Calculations on a silicon vacancy (V_Si) in the vicinity of the Si(001)-Si2N2O interface (0.9 Å into the Si from interface 1, at a site bonded to 2 N + 2 Si, Fermi level at the VBM of Si, against Si) with HISS (remark: one site in one model; not converged with the cell's size; not checked against measurements) yield a formation energy (charge -3) of 9.30 eV.
Calculations on Au diffusion by exchange with a vacancy in NbN (P-6m2, #187) (replacing niobium, with a niobium-site vacancy as its partner) with r2SCAN meta-GGA (remark: this method missed its lab check) yield an activation energy of diffusion at a fixed vacancy concentration of 2.21 eV.
Calculations on an anatase TiO2 supercell of 16 formula units with 1 La and 1 V substituting for Ti (minimum-energy configuration among those examined, symmetry P1, at zero applied stress, ideal anatase axes ordered a ≤ b) with DFT (PBEsol) (remark: the same calculation in r2SCAN+rVV10 missed its lab check; the cell is polar, so this may be a frozen ferroelectric's response) yield a soft-mode frequency along a of 245 cm-1, a soft-mode frequency along b of 258 cm-1, a soft-mode frequency along c of 302 cm-1, a soft-mode share of the ionic permittivity along a of 0.35, a soft-mode share of the ionic permittivity along b of 0.20 and a soft-mode share of the ionic permittivity along c of 0.16.
With LAK on r2SCAN geometries, we obtain for heavily B-doped diamond (Fd-3m, doping concentration 1.4 × 10²¹ cm⁻³, 0.781% of C lattice sites) (periodically repeated neutral dopants, lattice constants fixed at the undoped r2SCAN values, no SOC) (remark: not checked against measurements) a band velocity relative to the undoped band's (corrected for the array's band folding, at the Fermi surface) of 0.96, a spectral weight kept by the unfolded band (at the Fermi surface) of 89 %, a share of the band on B (at the Fermi surface) of 4.0 % and a share of the band on the replaced atom before doping (at the Fermi surface) of 0.8 %.